DFT results

| Compound | Symmetry | System | Method | Formation energy [eV/atom] | expt. |
|---|---|---|---|---|---|
| Ho2Au5 intermetallic | P2_1/m | - | GGA-PBE | -0.8 | - |
| Ca2SmPbN | P4/mmm | - | GGA-PBE | -0.9 | - |
| Na5Hg3 | I4/mcm | - | GGA-PBE | -0.2 | - |
| gadolinium nickel boride (GdNi12B6) | R-3m | - | r²SCAN | -0.4 | - |
| cesium sodium gallium iodide (Cs2NaGaI6) | Fm-3m | - | r2SCAN+rVV10 | -1.2 | - |
| chromium manganese antimonide (CrMnSb) | P4_2/mmc | - | r²SCAN | 0.0 | - |
| cobalt iron technetium oxide (CoFe2TcO6) | R32 | - | r2SCAN+U | -1.6 | - |
| CsBaAsP6 | P21 | - | GGA-PBEsol | -0.5 | - |
| RbV2Se2F | P4/mmm | - | r²SCAN | -1.6 | - |
| Y2NiAu intermetallic | Amm2 | NSP calculation | r²SCAN | -0.6 | - |
| HfFe6Be6 intermetallic | Immm | - | r²SCAN | -0.1 | - |
| sodium beryllium aluminum oxide (NaBeAlO3) | Cc | - | r²SCAN | -2.8 | - |
| HgCsOF | P2_1/m | - | HSE | -1.4 | - |
| strontium aluminum phosphide (Sr3Al2P4) | C2/c | - | GGA-PBE | -1.0 | - |
| AgAuBr4 | P21/c | - | rev-vdW-DF2 | -0.2 | - |
| iron hafnium tantalum oxide (FeHfTa2O8) | P2 | - | GGA-PBE | -2.7 | - |
| BaSrI4 | P4/mmm | - | r2SCAN+rVV10 | -2.0 | - |
| LuBiCl6 | P21/m | - | r2SCAN+D4 | -1.9 | - |
| Na2Mn3Cl8 | R-3m | - | GGA-PBE | -1.3 | - |
| iron titanium vanadium oxide (FeTi2VO7) | P2_1/c | - | r2SCAN+U | -2.7 | - |
| cubic AlKO2 | - | - | r²SCAN | -2.7 | AlKO2 (Pbca): formation enthalpy -2.956 eV/atom (298 K) |
| calcium cadmium oxide (CaCd4O5) | I4/m | - | r²SCAN | -1.7 | - |
| titanium molybdenum bromide (TiMoBr6) | P4_2/m | - | r2SCAN+U+rVV10 | -1.1 | - |
| PdPtBe intermetallic | Cmcm | - | r²SCAN | -0.5 | - |
| I-WCu2S4 | - | - | HSEsol | -0.5 | - |
| Mn5FeAl2 intermetallic | Amm2 | - | r2SCAN+rVV10 | -0.1 | - |
| Ge3TeCl4 | C2 | - | rev-vdW-DF2 | -0.6 | - |
| cesium rubidium vanadium chloride (Cs2RbVCl6) | Fm-3m | - | r2SCAN+U | -2.0 | - |
| lanthanum scandium actinium oxide (LaSc2AcO6) | Pmc2_1 | - | GGA-PBE | -3.5 | - |
| barium magnesium germanide (BaMgGe) | Pnma | - | GGA-PBE | -0.5 | - |
| vanadium rhodium boride (V2RhB2) | Cmmm | - | r²SCAN | -0.7 | - |
| NiFe4O8 | C2/m | - | r2SCAN+U | -1.4 | - |